Task: estimate the rev-vdW-DF2 result for the reaction Ir(cod)(Cp)* → Ir(cyclo[CCHCHCHCH])(cod)* + H* on Ir(111) precovered with 7.4 O per nm² (1.61 nm² cell, cod: 1,5-cyclooctadiene) (remark: this method missed its lab check on clean surfaces' barriers; the barrier may be too high, as the path starts above the reactants' lowest state).
Answer: forward activation barrier from the adsorbed reactant 0.86 eV and coverage-induced shift of the transition-state energy from its clean-surface value, both relative to the gas phase 0.57 eV

Task: estimate the rev-vdW-DF2 result for the elementary step Al(CH3)3* → Al(CH3)2* + CH3* on Mo(110) at an I precoverage of 5.3 nm⁻² (lateral cell area: 1.12 nm²) (remark: this method missed its lab check on clean surfaces' barriers; getting through the layer probably has a higher barrier; DFT didn't follow the whole path).
Answer: forward activation barrier from the adsorbed reactant 0.06 eV and TS energy vs. gas-phase reactant -0.40 eV

Task: estimate the r2SCAN+rVV10//rev-vdW-DF2 result for bond scission in adsorbed NHNH to give 2 NH* on Rh(100) (remark: the same calculation in rev-vdW-DF2 missed its lab check).
Answer: forward activation barrier from the adsorbed reactant 0.91 eV and TS energy vs. gas-phase reactant -2.57 eV

Task: estimate the r2SCAN+rVV10//rev-vdW-DF2 result for the surface reaction Ru(acac)2(CO)2* -> Ru(acac)(CO)2* + acac* on the (0001) surface of Ru precovered with 5.0 O per nm² (1.59 nm² cell, acac: acetylacetonate) (remark: the same calculation in rev-vdW-DF2 missed its lab check on clean surfaces' barriers; a lower path may have been missed; DFT didn't follow the whole path).
Answer: forward activation barrier from the adsorbed reactant 0.76 eV